Computed values

Q: What does r²SCAN+rVV10 on rescaled PBEsol geometries give for the Zn solute atom at the (110) surface of cubic Mo [Im-3m, cubic] (surface: vicinal (5 4 -1) (no reconstruction), step-edge direction: [1-11], terrace width: 11.5 Å, coverage: 1 Zn per 8.1 Å of step) (remark: this method missed its lab check)?
A: The binding energy to the step (from its best terrace site to its best step site, positive if it gathers at steps) is 0.28 eV, the change in the step energy per length (on moving the Zn from the terrace to the step) is -34 meV/Å, the log10 of the ratio of its best step site's occupancy to its best terrace site's (dilute Boltzmann estimate at 25 °C) is 4.8, the log10 of the ratio of its best step site's occupancy to its best terrace site's (dilute Boltzmann estimate at 200 °C) is 3.0 and the log10 of the ratio of its best step site's occupancy to its best terrace site's (dilute Boltzmann estimate at 400 °C) is 2.1.

Q: What does HSE06 give for a pair made of a vacant oxygen site and a calcium dopant on an aluminum site in corundum (Al2O3) (charge 0, spin 1/2, about C1 symmetry, nucleus: O with 4 Al at 1.85 to 1.98 Å, 1.96 Å from the atom with the most spin)?
A: The principal ¹⁷O hyperfine value (smallest in size) is -41.3 MHz, the principal ¹⁷O hyperfine value (middle in size) is -41.5 MHz, the principal ¹⁷O hyperfine value (largest in size) is -62.3 MHz and the core-polarization part of the isotropic ¹⁷O hyperfine coupling is 4.79 MHz.

Q: What does ωB97X-D3(BJ) give for the transition state of the gas-phase abstraction Mo((CH3)3CN)2(N(CH3)2)2 + CH3 → Mo((CH3)3CN)2(CH3NCH2)(N(CH3)2) + CH4 (doublet pathway)?
A: The C-H distance (breaking bond) is 1.27 Å, the C-H Mayer bond order (breaking bond) is 0.62, the C-H distance (forming bond) is 1.47 Å and the C-H Mayer bond order (forming bond) is 0.42.

Task: estimate the optB88-vdW//rev-vdW-DF2 result for the reaction AlH3(N(CH3)3)* → AlH2(N(CH3)3)* + H* on Al-terminated RuAl(100) precovered with 2.5 (EtCp) per nm² (lateral cell area: 1.61 nm²) (remark: the same calculation in rev-vdW-DF2 missed its lab check on clean surfaces' barriers; the layer rearranges into a higher form than its reference, and a lower one may exist; the search may have missed a lower arrangement of the layer).
Answer: activation barrier from the adsorbed reactant 1.36 eV